Formula, Symmetry, Case, Functional, Remark, Result
third transition state in the aqueous cleavage of the Si-Si bond of Si(OH)-Si under the dimer of a nine-atom cage cut from Si(100) and capped with H (a cluster model of silicon) by HF, -, "3 further explicit waters, etchant at 1 mol/L, associative path; at this point: 2 H transfers", B3LYP-D4/C-PCM, -, silicon–silicon separation along the bond to the leaving group 3.913 Å; unsigned wavenumber of the imaginary mode 903 1/cm
Si, Fd-3m, "Pt on Si's site at the Lomer edge dislocation, Burgers vector 1/2⟨110⟩, line along ⟨110⟩, glide plane (001), core structure: 5/7 ring, one defect per 15.4 Å of line", HSE06 on r²SCAN geometries, the same calculation in r2SCAN missed its lab check; the crystal between the cell's cores is strongly sheared, "E_b to the dislocation (E_b > 0 attractive), E_F − E_VBM = 0.23 eV 1.09 eV; E_b to the dislocation (E_b > 0 attractive), E_F − E_VBM = 0.93 eV 1.17 eV"
"P21/c-phase Hf0.5Zr0.5O2 with 3.12% of cation sites La, 3.12% of cation sites Al and 1.56% of O sites vacant to compensate charge", -, "no applied stress, one SQS realization with cell contents Hf15Zr15LaAlO63", r²SCAN+rVV10, -, β angle 98.8 °; cell volume per cation 34.76 Å^3
CH3CHCHCH(ads) → CH3CCHCH(ads) + H(ads) on Si-terminated PtSi(011) (axes b < a < c), -, -, r²SCAN+rVV10//rev-vdW-DF2, "the same calculation in rev-vdW-DF2 missed its lab check; the barrier may be too low, as DFT didn't follow the whole path", "intrinsic activation energy of the surface step, from the adsorbed reactant 1.39 eV"
regular Si-O bond near the interface of SiO2 on Si0.5Ge0.5(001) strained to Si, -, "0.6 Å into the Si0.5Ge0.5 from interface 1, total charge 0, reaction: Si-O + H2 → Si-H + H-O", HSE06 + transition-state theory with a kT/h prefactor, one path at one site in one model; not checked against measurements, "log10 of the reverse-reaction rate per second with zero-point vibrational energy correction, 125 °C 5.2; log10 of the reverse-reaction rate per second with zero-point vibrational energy correction, 400 °C 8.6"
transition state of the gas-phase abstraction Ir(EtCp)(chd) + OH → Ir(cyclo[C(CHCH3)CHCHCHCH])(chd) + H2O, -, "doublet path; chd: 1,3-cyclohexadiene", ωB97X-D3(BJ), -, imag. freq. (abs. value) 615 1/cm; sum of Hirshfeld atomic charges Σq over the fragment from reactant 1 0.12 e; net spin population on the first reactant fragment 0.32
monoclinic HfO2, P21/c, "B_i defect, charge -2, spin 1/2, about C1 symmetry, nucleus: Hf with 7 O at 2.03 to 2.29 Å and 1 B at 2.55 Å, 2.55 Å from the atom with the most spin", HSE06 hybrid DFT, "hardly checked against measurements for such a metal; this charge is never the stable one; the orbital term is left out, and may be large; the isotropic part lacks core polarization", A_iso(¹⁷⁷Hf) -4.98 MHz; ¹⁷⁷Hf anisotropic hyperfine parameter b (A∥ = a + 2b) 4.12 MHz
the reaction Al(C2H5)2Cl* → Al(C2H5)2* + Cl* on Al/Sc-terminated Al3Sc(111), -, -, harmonic transition-state theory on RPBE//rev-vdW-DF2, no saddle was found on the path, "log10 of the forward rate constant in s⁻¹ at 200 °C 11.1; log10 of the forward rate constant in s⁻¹ at 300 °C 11.5; log10 of the forward rate constant in s⁻¹ at 400 °C 11.8; log10 of the site-normalized backward rate constant in s⁻¹ at unit coverages, 300 °C 10.7; log10 of the probability of reaction per surface impingement from the gas at 300 °C -2.0"
gaseous InCl2(NSi2H6), -, name: dichloro(disilylamido)indium, ωB97X-D3(BJ), -, zero-point vibrational energy 1.621 eV
"InGaZnO4 (amorphous, low density, 5.24 g/cm³)", -, "O atom (bonded to 2 Ga and 2 Zn; to 1 Ga and 2 Zn without the defect; 3.82 Å from the defect) at an O vacancy (charge +2; the missing O was bonded to 1 In, 2 Ga and 1 Zn; nearest metals Ga at 1.9 Å, Ga at 2.0 Å, Zn at 2.1 Å, In at 2.5 Å and Zn at 3.7 Å)", HSE06 on r²SCAN geometries, "such values missed their lab check; a learned potential made the glass; includes a lasting rearrangement of the glass; the sign means little, as η is near 1", oxygen-17 quadrupolar coupling C_Q 1.84 MHz
bare TiN(100), -, "reaction Mo(PhEt)2 → C16H19Mo* + H* (by C-H scission, on the surface's metal atoms; Mo(PhEt)2 = bis(ethylbenzene)molybdenum) at a full inhibitor layer of butanethiol (bound by BuSH → C4H9S* + ½ H2; 5.6 per nm²), 1.78 nm² cell", optB88-vdW//r²SCAN+rVV10, "not checked against measurements; a structure isn't fully relaxed; from a constrained structure, not a true saddle; the inhibitors move aside, over an unknown barrier; the reference layer relaxed to a lower form", "transition-state energy referenced to the reactants at infinite separation 3.78 eV; ΔE_TS, inhibited minus uninhibited surface, each at its best site 3.88 eV"
gaseous RhH3⁻, -, anion of: rhodium trihydride, ωB97M-V//ωB97X-D3(BJ), -, ground state multiplicity M 2
reaction Ru(acac)3* → Ru(acac)2* + acac* on Ru(0001) precovered with 1.3 acac per nm², -, "1.59 nm² cell, acac: acetylacetonate", harmonic transition-state theory on optB88-vdW//rev-vdW-DF2, "the same calculation in rev-vdW-DF2 missed its lab check on clean surfaces' barriers; the barrier may be too high, as the path starts above the reactants' lowest state; DFT didn't follow the whole path; may be too fast, as any rise to the separated fragments isn't counted", log10 of the forward rate constant in s⁻¹ at 200 °C 5.7; log10 of the forward rate constant in s⁻¹ at 300 °C 7.0; log10 of the forward rate constant in s⁻¹ at 400 °C 7.9
gas-phase dissociative electron attachment e⁻ + SiMe(OH)2 → SiMe(OH)⁻ + OH, -, -, r²SCAN-D4//ωB97X-D3(BJ), not checked against measurements, 0 K thermochemical threshold energy 3.87 eV
reaction Ir(C2H4)2Cp(g) + Al(CH3)3(g) → IrAl(s) + CpH(g) + 2 C2H4(g) + 2/3 C2H2(g) + 5/3 CH4(g), -, -, CCSD(T) with measured sublimation enthalpies and rev-vdW-DF2's formation energy of the solid, -, Δ_rH(298 K) -0.69 eV
"CH3O* adlayer on C49-TiSi2(021) (Si termination, a < c < b)", -, periodic surface cell of 1.36 square nanometres, rev-vdW-DF2, not checked against measurements; the surface itself rearranges, "adlayer formation energy per adsorbate at 8.8 nm⁻², from CH4(g), H2O(g) and H2(g) 0.07 eV; adlayer formation energy per adsorbate at 9.6 nm⁻², from CH4(g), H2O(g) and H2(g) 0.15 eV"